Simulation summary

interstitial H in amorphous In-Ga oxide (In:Ga = 1:2), 180-atom sample no. 3
functional: r²SCAN
remark: a learned potential made the glass; not checked against measurements; the RPA puts such levels lower in energy
charge transition level ε(+1/-1) below the CBM using the lowest-energy site of each charge state (-1 state restricted to the hydride): -0.87 eV
CTL (+1/-1) depth from the CBM, most stable site at each charge: -0.79 eV

In-Ga-Zn oxide (amorphous, 2:1:2 metal atomic ratio), In atom (bonded to 6 O at 2.10 to 2.60 Å), sample 2, generated by quenching, no defect introduced
functional: r²SCAN
remark: such values missed their lab check, which had only other elements; a learned potential made the glass; the sign means little, as η is near 1
QCC C_Q for In-115: 188 MHz
asymmetry η_Q of the quadrupole coupling tensor: 0.96

low-density non-crystalline InGaZnO4 (mass density 5.53 g/cm³), Zn atom (bonded to 4 O; 2.81 Å from the defect) at interstitial H (charge -1; as a hydroxyl; nearest metals Zn at 2.5 Å, Ga at 2.6 Å, In at 2.7 Å, Zn at 2.8 Å and Ga at 3.0 Å)
functional: r²SCAN
remark: not checked against measurements; a learned potential made the glass; the structure isn't a minimum in HSE06; metals trap two of the electrons, and in HSE06 such forms are almost never as stable as charge +1; includes a lasting rearrangement of the glass; without the cell's charged background, about 0.2 eV higher per unit of positive charge; with the core hole its sign may differ
initial-state Zn 1s core-level binding energy shift relative to the Zn average in the defect-free film: 0.23 eV
initial-state chemical shift of the Zn 1s XPS binding energy from the same atom's defect-free value: 0.15 eV

a-Al2O3 (7.2 OH/nm²), reaction O-H* + MoO2Cl2 → O-MoO2Cl* + HCl at a full inhibitor layer of (dimethylamino)trimethylsilane (bound by SiMe3(NMe2) + H* → SiC3H9* + C2H7N; 2.7 per nm²), 1.11 nm² periodic slab model
functional: optB88-vdW//r²SCAN+rVV10
remark: not checked against measurements; one patch of a glass that a learned potential made; the slab has a lower form
transition-state energy relative to the separated reactants: 0.08 eV
activation energy from the adsorbed state: 0.86 eV
ΔE_r for forming the adsorbed products from the non-interacting reactants: -0.02 eV
net reaction energy with reactants and products at infinite separation: -0.06 eV

HfSi2 (No. 63), random substitution of hafnium by silicon, 5.9 defects per 100 lattice sites, i.e. 18% of the Hf sublattice, static lattice, directionally averaged
functional: LDA + Kubo-Greenwood on PBEsol geometries
remark: not checked against measurements; many defects may have changed form on relaxing
residual resistivity ρ_0: 139 uOhm cm
residual resistivity per unit defect concentration: 24 μΩ cm per % of sites

ZrN (No. 225), diffusion of interstitial Cl, host N pushed off its site and replaced by Cl in the relaxed initial state
functional: PBEsol + harmonic transition-state theory on rescaled r²SCAN geometries and vibrations
remark: not checked against measurements; the small cell strains the interstitial, raising its energy; the small cell strains the saddle, raising its energy; most of the impurity would be trapped at vacancies, so a measured diffusivity would be lower
common logarithm of the diffusion constant in m² s⁻¹ at 100 °C: -36.6
common logarithm of the diffusion constant in m² s⁻¹ at 400 °C: -23.5
common logarithm of the diffusion constant in m² s⁻¹ at 800 °C: -17.4
diffusion E_a (local Arrhenius slope, 400 °C): 2.18 eV
log10 of the diffusion pre-exponential factor D_0 (m²/s) at 400 °C: -7.1

biaxially strained (+1.5%) clean Si(001)-(2×1), reaction Ge (adatom) + Si (top layer) → Ge (top layer) + Si (adatom) (an adatom's exchange into the top layer), 2.44 nm² simulation cell
functional: r²SCAN+rVV10
remark: not checked against measurements; a bare dimer is flat rather than buckled in some state; on this stretched face a flat dimer may be lower
reaction energy (ΔE_rxn): 0.13 eV

zero-bias MIM junction of FE Hf0.5Zr0.5O2(001) (Pca2_1) with W(110) on both sides, 8 cation planes thick, ordered alloy, bcc W strained to fit the film, single domain, polarization counted from cubic fluorite, with Si in place of all the outermost cations at its top interface, polarized away from the top interface
functional: PBEsol on r²SCAN+rVV10 geometries
remark: not checked against measurements; an interface reacted
change in conduction band offset at the top electrode relative to the stoichiometric interface: 0.09 eV